DFT results

HSE predicts that Si_Al–Ge_Al in alpha-aluminum(III) oxide (charge +1, spin 1/2, about C1 symmetry, nucleus: O with 3 Al at 1.84 to 1.94 Å and 1 Ge at 2.14 Å, 2.14 Å from the atom with the most spin) (remark: this charge is never the stable one) has a spin-up minus spin-down p occupation in the atom's PAW sphere of 0.059 electrons.
HSE predicts that Nb_Hf–Mg_Hf in monoclinic hafnium(IV) oxide (charge 0, spin 1/2, about C1 symmetry, nucleus: O with 1 Mg at 2.17 Å and 2 Hf at 2.17 to 2.23 Å, with the most spin) (remark: this charge is never the stable one) has a spin-up minus spin-down p occupation in the atom's PAW sphere of 0.680 electrons.
HSE predicts that Ga on Zr's site next to Nb on Zr's site in monoclinic ZrO2 (P21/c) (charge +1, spin 1/2, about C1 symmetry, nucleus: O with 1 Ga at 1.91 Å and 2 Zr at 2.04 to 2.15 Å, 2.74 Å from the atom with the most spin) (remark: a lower, rearranged state exists) has a spin-up minus spin-down p occupation in the atom's PAW sphere of 0.018 electrons.
HSE predicts that V_O–Al_Ge in rutile germanium(IV) oxide (charge 0, spin 1/2, about C2v symmetry, nucleus: O with 3 Ge at 1.87 to 1.93 Å, 1.87 Å from the atom with the most spin) (remark: this charge is never the stable one) has a spin-up minus spin-down p occupation in the atom's PAW sphere of 0.072 electrons.
HSE gives H_i–Ge_Al in aluminium nitride (AlN) (charge +1, spin 1/2, about Cs symmetry, nucleus: N with 4 Al at 1.89 to 1.93 Å and 1 H at 2.10 Å, 2.1 Å from the atom with the most spin) (remark: this charge is never the stable one) a spin-up minus spin-down p occupation in the atom's PAW sphere of 0.047 electrons.
HSE predicts that F_O–F_O in bixbyite yttrium sesquioxide (charge +1, spin 1/2, about C1 symmetry, nucleus: O with 4 Y at 2.19 to 2.33 Å, 2.19 Å from the atom with the most spin) (remark: this charge is never the stable one) has a spin-up minus spin-down p occupation in the atom's PAW sphere of 0.008 electrons.
HSE predicts that Ti_Hf–Sr_Hf in hafnium zirconate (HfZrO4) (Pc) (polar orthorhombic phase, Hf and Zr in alternate (001) planes, charge -1, spin 1/2, about C1 symmetry, nucleus: O with 1 O at 2.07 Å, 2 Zr at 2.15 to 2.40 Å and 2 Hf at 2.16 to 2.27 Å, 2.07 Å from the atom with the most spin) (remark: this charge is never the stable one) has a spin-up minus spin-down p occupation in the atom's PAW sphere of 0.314 electrons.
HSE predicts that Li_Ga–Ca_Ga in β-gallium sesquioxide (C2/m) (charge -2, spin 1/2, on the Ga site with 4 O at a mean 1.84 Å and the Ga site with 6 O at a mean 2.00 Å, about C1 symmetry, nucleus: O with 1 Ga at 1.93 Å, 1 Li at 1.95 Å and 1 Ca at 2.28 Å, with the most spin) has a spin-up minus spin-down p occupation in the atom's PAW sphere of 0.703 electrons.